Relaxed structures from a DFT study of a C vacancy near the interface of nitrided SiO2 on the polar faces of 4H-SiC

They can include metastable forms and reference structures, such as a clean host or a free molecule. Learned potentials proposed many of the starting structures, and made any amorphous part.

A periodic cell (C165H6N26O124Si244, charge +2), relaxed in HSE06:
565
Lattice="10.6704 11.089 0 -11.524 11.089 0 -0.4669 -0.38 26.8402" pbc="T T T"
C -3.526 11.785 0.557
C 7.563 11.788 0.562
C 3.293 7.292 0.721
C 0.209 7.943 0.701
C 1.606 13.149 0.734
C -9.489 13.152 0.728
C 2.863 18.381 0.705
C -0.221 19.034 0.699
C -0.965 2.938 0.822
C -4.757 6.517 0.764
C -1.392 14.029 0.822
C -5.183 17.603 0.775
C 1.217 5.059 0.892
N -2.721 8.784 0.915
N 8.374 8.786 0.919
N -5.689 9.566 0.896
N 5.406 9.565 0.903
N -0.55 10.968 0.926
N 10.545 10.969 0.924
C 0.788 16.149 0.888
N -1.847 5.822 1.037
N -8.646 10.249 0.967
N 2.451 10.248 0.974
N -6.515 12.465 0.951
N 4.58 12.464 0.956
N -4.427 14.697 1
N 6.67 14.695 0.998
N -7.328 15.373 1.005
N 3.768 15.372 1.001
N -2.276 16.914 1.039
Si -6.069 7.854 1.302
Si 5.03 7.853 1.312
Si -1.049 9.286 1.315
Si -3.991 10.006 1.274
Si 7.104 10.007 1.278
Si -1.791 12.223 1.327
Si 9.303 12.222 1.327
Si 1.565 19.638 1.348
Si -1.478 20.376 1.317
Si 0.768 3.331 1.444
Si 2.948 5.516 1.45
Si -3.05 7.075 1.423
Si 1.993 8.549 1.356
Si -6.957 10.757 1.384
Si 4.14 10.757 1.389
Si -9.945 11.413 1.375
Si 1.152 11.413 1.38
Si -4.838 12.989 1.365
Si 6.256 12.989 1.371
Si -7.762 13.677 1.385
Si 3.334 13.677 1.386
Si 0.34 14.421 1.444
Si 2.519 16.607 1.443
Si -3.477 18.166 1.429
Si -2.32 4.134 1.453
Si -0.16 6.248 1.488
Si -2.748 15.225 1.454
Si -5.68 15.866 1.46
Si 5.416 15.866 1.453
Si -0.588 17.339 1.488
C -6.106 7.773 3.217
C 4.992 7.772 3.225
C -0.972 9.237 3.229
C -3.969 10.029 3.203
C 7.127 10.028 3.208
C -1.841 12.222 3.232
C 9.254 12.221 3.233
C 1.563 19.585 3.246
C -1.401 20.327 3.23
C 0.745 3.332 3.313
C -2.267 4.086 3.321
C 2.881 5.564 3.319
C -0.121 6.287 3.341
C -3.121 7.056 3.298
C 1.99 8.496 3.253
C -6.957 10.732 3.27
C 4.14 10.732 3.276
C -9.947 11.468 3.267
C 1.15 11.468 3.271
C -4.814 12.944 3.259
C 6.282 12.944 3.263
C -7.812 13.679 3.281
C 3.285 13.68 3.281
C 0.318 14.423 3.312
C -2.695 15.177 3.321
C -5.67 15.917 3.326
C 5.428 15.918 3.32
C 2.454 16.654 3.313
C -0.549 17.377 3.339
C -3.548 18.146 3.303
Si 0.297 1.603 3.896
Si 2.452 3.828 3.927
Si -0.552 4.559 3.935
Si -3.543 5.328 3.933
Si 4.582 6.063 3.922
Si 1.588 6.786 3.922
Si -1.411 7.538 3.917
Si -4.402 8.298 3.871
Si 6.696 8.298 3.878
Si -7.391 9.005 3.875
Si 3.708 9.005 3.879
Si 0.719 9.739 3.885
Si -2.261 10.486 3.856
Si 8.835 10.485 3.859
Si -5.25 11.229 3.889
Si 5.848 11.229 3.893
Si -8.24 11.957 3.904
Si 2.858 11.96 3.905
Si -0.13 12.695 3.895
Si -3.119 13.441 3.901
Si 7.978 13.44 3.903
Si -6.098 14.177 3.91
Si 4.998 14.179 3.91
Si 2.025 14.919 3.925
Si -0.979 15.65 3.935
Si -3.969 16.418 3.937
Si 4.154 17.152 3.917
Si 1.161 17.876 3.921
Si -1.838 18.627 3.92
Si 0.293 20.827 3.884
C 0.294 1.605 5.79
C 2.443 3.834 5.814
C -0.553 4.568 5.817
C -3.545 5.324 5.815
C 4.575 6.063 5.812
C 1.583 6.791 5.816
C -1.415 7.537 5.806
C -4.408 8.282 5.781
C 6.688 8.282 5.79
C -7.392 9.002 5.784
C 3.706 9.004 5.791
C 0.722 9.737 5.786
C -2.266 10.479 5.765
C 8.829 10.477 5.768
C -5.254 11.227 5.792
C 5.845 11.226 5.796
C -8.24 11.961 5.799
C 2.859 11.963 5.801
C -0.133 12.698 5.788
C -3.118 13.44 5.795
C 7.98 13.438 5.798
C -6.096 14.182 5.802
C 5.002 14.182 5.801
C 2.017 14.923 5.811
C -0.981 15.658 5.815
C -3.973 16.414 5.819
C 4.148 17.152 5.805
C 1.155 17.879 5.812
C -1.843 18.625 5.808
C 0.294 20.823 5.784
Si 0.73 3.331 6.41
Si -2.271 4.082 6.408
Si 2.872 5.563 6.42
Si -0.134 6.303 6.411
Si -3.126 7.049 6.418
Si -6.109 7.783 6.42
Si 4.989 7.784 6.425
Si 2.002 8.514 6.421
Si -0.986 9.258 6.41
Si -3.975 9.998 6.405
Si 7.123 9.997 6.413
Si -6.961 10.727 6.414
Si 4.139 10.731 6.413
Si -9.948 11.456 6.4
Si 1.149 11.463 6.394
Si -1.84 12.2 6.393
Si 9.257 12.195 6.397
Si -4.822 12.947 6.418
Si 6.274 12.948 6.422
Si -7.8 13.687 6.413
Si 3.298 13.69 6.415
Si 0.304 14.426 6.41
Si -2.696 15.173 6.41
Si -5.676 15.911 6.427
Si 5.419 15.912 6.425
Si 2.444 16.652 6.42
Si -0.561 17.393 6.415
Si -3.552 18.138 6.426
Si 1.575 19.6 6.426
Si -1.412 20.345 6.416
C 0.729 3.333 8.298
C -2.279 4.088 8.286
C -5.257 4.821 8.318
C 2.871 5.564 8.31
C -0.139 6.309 8.298
C -3.124 7.043 8.316
C -6.112 7.776 8.316
C 4.981 7.778 8.329
C -9.099 8.509 8.328
C 1.999 8.517 8.334
C -0.985 9.26 8.313
C -3.978 9.995 8.303
C 7.116 9.992 8.314
C -6.965 10.725 8.315
C 4.136 10.728 8.316
C -9.947 11.45 8.284
C 1.149 11.461 8.279
C -1.842 12.195 8.275
C 9.253 12.188 8.28
C 6.27 12.949 8.319
C -4.825 12.951 8.311
C -7.797 13.691 8.296
C 3.302 13.692 8.3
C 0.301 14.429 8.296
C -2.705 15.179 8.286
C -5.684 15.911 8.322
C 2.445 16.651 8.302
C -0.57 17.399 8.295
C -3.555 18.133 8.326
C -1.414 20.347 8.314
Si -1.015 2.832 8.859
Si -3.977 3.591 8.934
Si 1.155 5.088 8.882
Si -1.84 5.803 8.926
Si -4.834 6.545 8.943
Si 0.283 8.023 8.938
Si -2.698 8.771 8.929
Si 8.404 8.771 8.944
Si -5.685 9.493 8.943
Si 2.427 10.253 8.929
Si -11.648 10.979 8.933
Si -0.552 10.99 8.921
Si -3.546 11.718 8.928
Si 7.55 11.715 8.935
Si -6.532 12.451 8.935
Si 4.562 12.454 8.944
Si -9.494 13.16 8.881
Si 1.6 13.177 8.879
Si -1.439 13.929 8.862
Si -4.399 14.681 8.936
Si -7.384 15.411 8.945
Si 0.729 16.189 8.89
Si -2.265 16.894 8.936
Si 6.262 6.546 8.952
Si -7.816 7.278 8.958
Si 3.279 7.281 8.952
Si 5.411 9.496 8.952
Si -8.674 10.231 8.952
Si 3.71 15.417 8.95
Si -0.143 19.11 8.953
C -1.026 2.827 10.711
C -9.484 13.147 10.745
C 1.61 13.169 10.743
C -1.449 13.927 10.713
C -3.972 3.592 10.834
C 1.155 5.094 10.752
C -1.828 5.8 10.836
C -4.828 6.542 10.844
C -2.693 8.777 10.825
C 8.399 8.778 10.841
C -5.691 9.48 10.846
C 2.416 10.255 10.849
C -11.642 10.987 10.841
C -0.545 10.997 10.83
C -3.544 11.721 10.828
C 7.546 11.716 10.837
C -6.537 12.45 10.833
C -4.397 14.687 10.834
C 0.729 16.203 10.753
C -2.267 16.892 10.843
C 6.251 6.548 10.859
C -7.824 7.268 10.868
C 3.253 7.281 10.899
C 0.277 8.021 10.882
C 5.395 9.481 10.866
C -8.681 10.223 10.867
C 4.55 12.445 10.854
C -7.388 15.417 10.861
C 3.712 15.416 10.864
C -0.158 19.106 10.864
Si 0.719 3.313 11.125
Si 0.292 14.435 11.138
Si -1.401 1.133 11.427
Si -2.246 4.056 11.419
Si -3.116 7.047 11.427
Si 1.978 8.545 11.376
Si -1.004 9.291 11.441
Si -3.99 10 11.444
Si -1.829 12.239 11.424
Si -4.832 12.96 11.436
Si 6.259 12.956 11.441
Si -7.825 13.677 11.448
Si -2.669 15.154 11.437
Si -3.549 18.137 11.442
Si -5.242 4.821 11.48
Si 2.826 5.526 11.469
Si -0.122 6.261 11.464
Si -6.12 7.749 11.494
Si 4.969 7.757 11.508
Si -9.122 8.49 11.488
Si 7.108 9.996 11.459
Si -6.965 10.72 11.458
Si 4.129 10.718 11.479
Si -9.941 11.472 11.495
Si 1.146 11.512 11.471
Si 3.267 13.693 11.465
Si -5.668 15.907 11.48
Si 2.407 16.631 11.494
Si -0.559 17.368 11.492
Si -1.417 20.365 11.476
C 0.716 3.292 12.854
C 0.296 14.425 12.863
O 1.967 8.742 13.182
C -1.392 1.156 13.329
C -2.221 4.034 13.342
C -3.095 7.057 13.295
C -0.981 9.302 13.347
C -3.99 10.003 13.331
C 7.079 10 13.35
C -6.963 10.7 13.35
C -1.805 12.259 13.324
C -4.848 12.968 13.307
C 6.227 12.958 13.312
C -3.56 18.148 13.31
C -5.198 4.829 13.398
C 2.833 5.459 13.412
C -0.143 6.229 13.43
C -6.134 7.717 13.42
C -9.141 8.479 13.373
C 4.09 10.676 13.41
C -7.835 13.677 13.364
C 3.247 13.702 13.378
C -2.632 15.136 13.356
C -5.63 15.912 13.399
C 2.386 16.59 13.436
C -0.571 17.342 13.449
C -1.431 20.397 13.386
C 4.886 7.711 13.455
C -9.94 11.49 13.492
C 1.157 11.525 13.467
Si 0.336 1.794 13.874
Si -2.719 2.338 13.913
Si 2.201 3.637 13.865
Si -0.423 4.299 13.875
Si -3.444 5.331 13.919
Si -1.428 7.582 13.95
Si -7.426 8.974 13.934
Si 8.784 10.54 13.947
Si -2.311 10.563 13.932
Si -5.275 11.245 13.943
Si -0.094 12.948 13.883
Si -3.128 13.444 13.924
Si 1.768 14.831 13.886
Si -0.814 15.477 13.896
Si -3.866 16.415 13.93
Si -4.405 8.262 13.966
Si 6.67 8.265 13.986
Si 3.609 8.957 14.03
Si 0.663 9.82 13.989
Si 5.81 11.24 13.967
Si -8.191 11.951 14.007
Si 2.892 11.996 14.023
Si -6.102 14.204 13.995
Si 4.981 14.217 13.997
Si -1.867 18.671 13.964
Si 4.555 5.93 14.078
Si -6.556 5.96 14.063
Si -10.395 9.728 14.072
Si 1.128 17.824 14.095
Si 1.461 6.244 14.25
C 0.72 3.283 15.173
C 0.292 14.383 15.18
H -4.368 8.258 15.445
O -2.725 2.194 15.547
O -3.108 5.459 15.522
H 6.666 8.261 15.467
O -3.568 16.539 15.538
O -7.63 8.948 15.553
N 0.817 9.321 15.635
O -2.548 10.73 15.563
O 8.531 10.742 15.576
O 3.201 12.042 15.645
O -7.884 12.06 15.625
O -3.136 13.268 15.559
O 4.527 5.667 15.71
N -1.545 7.775 15.657
N -5.225 11.498 15.682
N 5.858 11.496 15.705
O 4.126 16.762 15.701
N -2.04 18.868 15.671
N -6.155 14.192 15.751
N 4.935 14.193 15.755
N 0.287 20.515 15.813
N 1.674 6.669 15.872
N 1.204 17.894 15.871
Si 2.254 8.372 16.02
Si -3.603 11.835 16.19
Si 7.489 11.853 16.193
H 0.708 3.263 16.261
Si -8.983 8.451 16.302
Si -6.467 12.55 16.294
Si 4.62 12.565 16.308
H 0.272 14.35 16.267
Si -2.097 6.332 16.426
Si -2.529 17.402 16.433
Si -0.527 8.766 16.638
O -0.729 5.451 16.71
Si 4.598 15.592 16.745
O -1.153 16.534 16.681
Si -1.064 19.864 16.703
Si -6.503 15.574 16.752
Si 0.619 6.222 17.219
Si 0.184 17.35 17.186
O 2.797 8.514 17.517
O -4.933 5.179 17.69
O -2.856 6.806 17.732
O 0.139 7.702 17.666
O -1.109 9.776 17.733
O -5.397 16.278 17.709
O -0.408 18.773 17.719
O -8.538 8.486 17.828
O -3.602 11.931 17.765
O 7.512 12.009 17.76
O -7.591 15.013 17.849
O -3.282 17.839 17.759
O -1.777 20.775 17.833
O -6.609 12.605 17.904
O 4.47 12.612 17.916
O 3.522 15.035 17.858
Si -4.193 6.352 18.518
Si -4.63 17.437 18.537
O 1.17 5.614 18.614
O 0.729 16.749 18.609
O -5.116 7.665 18.688
O 5.994 7.687 18.684
O 0.369 0.602 18.766
Si -7.504 13.668 18.771
Si 3.569 13.685 18.77
O -0.233 11.844 18.938
O 2.078 13.091 18.929
O 1.958 10.417 19.046
O -8.981 13.073 18.988
Si 2.511 8.902 19.088
Si -1.049 10.461 19.203
Si -1.473 21.57 19.207
O -5.113 10.331 19.298
O 6.122 10.357 19.277
Si -3.889 11.397 19.258
Si 7.249 11.522 19.269
Si -8.616 8.849 19.387
O -8.95 10.426 19.48
Si 1.289 11.829 19.507
Si -9.767 11.819 19.592
Si -5.553 8.819 19.74
Si 5.558 8.886 19.686
O -2.556 10.61 19.673
O 3.954 8.919 19.781
O 8.648 10.95 19.78
O -3.6 5.81 19.907
O 1.535 7.85 19.857
O -4.077 16.896 19.943
Si 0.732 6.419 20.008
O -7.135 8.697 19.994
Si 0.258 17.46 20.037
O -0.905 6.24 20.11
O 6.994 12.861 20.121
O -1.377 17.295 20.121
O 1.001 18.92 20.088
O -4.005 12.731 20.151
O -6.86 13.879 20.223
O 4.181 13.866 20.239
O -0.329 9.791 20.532
O -0.788 20.91 20.554
Si -2.246 5.532 20.75
Si -2.704 16.577 20.748
O -2.57 14.95 20.805
O -2.139 3.904 20.87
O -4.824 8.47 21.127
O 6.11 8.497 21.138
O 1.163 11.832 21.13
O -10.153 11.988 21.166
Si -3.166 2.729 21.337
Si -3.552 13.764 21.323
O 1.251 5.802 21.4
O 0.766 16.749 21.403
Si -6.354 13.695 21.746
Si 0.273 10.639 21.809
Si -10.898 10.692 21.832
Si 4.714 13.704 21.756
O -4.925 14.446 21.86
O 6.127 14.491 21.882
O 7.598 10.413 22.119
O -2.498 6.146 22.209
O -3.438 10.436 22.156
O -6.055 12.157 22.162
O 5.046 12.172 22.183
O -2.94 17.142 22.23
O -2.455 1.832 22.484
Si -4.437 9.22 22.488
Si 6.593 9.213 22.488
O -2.823 12.939 22.511
O -0.943 11.175 22.703
O -0.591 0.032 22.775
O -9.826 9.949 22.792
O 1.261 9.867 22.833
O -7.477 14.214 22.765
O 3.582 14.206 22.77
Si 1.333 5.821 23.012
Si -2.494 11.43 23
Si 8.523 11.41 22.983
Si 0.876 16.865 23.008
O -5.736 9.809 23.233
O 5.351 9.828 23.306
O 7.353 8.132 23.363
O -3.707 8.173 23.431
O 1.885 4.388 23.466
Si -3.338 6.618 23.488
O 2.368 6.952 23.493
Si -6.208 11.315 23.535
O 1.429 15.456 23.536
Si -3.781 17.675 23.48
O 1.923 18.006 23.459
Si 4.864 11.339 23.561
O -4.677 5.73 23.68
O -5.115 16.786 23.695
O -0.061 6.108 23.762
O -0.507 17.198 23.761
O -7.766 11.298 23.877
O 3.295 11.31 23.851
Si 3.211 3.675 24.022
Si 2.778 14.757 24.047
Si -9.045 10.371 24.154
Si 2.046 10.359 24.174
O 8.15 11.094 24.543
O -2.84 11.114 24.566
O -6.506 7.327 24.692
O 4.613 7.33 24.724
O 4.199 4.699 24.787
Si -5.788 5.88 24.834
O -2.43 6.537 24.8
Si -8.102 7.529 24.797
Si 3.021 7.548 24.832
O -5.341 11.929 24.777
O 5.695 11.98 24.817
O 3.792 15.782 24.779
O -2.873 17.65 24.797
Si 5.307 5.868 24.851
O -8.537 9.059 24.922
O 2.599 9.081 24.969
Si -0.951 6.046 25.113
O -9.987 11.243 25.126
O 1.093 11.239 25.129
O 2.236 13.639 25.086
O -8.882 13.655 25.055
Si -1.396 17.146 25.11
O -0.044 2.167 25.232
O -0.463 13.274 25.235
O -2.81 2.354 25.366
O -3.236 13.45 25.368
O -1.111 4.47 25.491
Si -3.885 11.942 25.513
Si 7.169 11.954 25.521
O -1.558 15.571 25.494
Si 1.439 1.669 25.685
Si 1.012 12.756 25.694
Si -1.355 2.909 25.843
Si -1.781 14.008 25.843
O 2.12 17.812 26.142
O -0.724 18.231 26.148
O -4.978 5.885 26.225
O 2.554 6.728 26.157
O -0.285 7.136 26.15
O -5.405 16.95 26.24
H 0.791 4.685 26.643
H 0.358 15.776 26.639
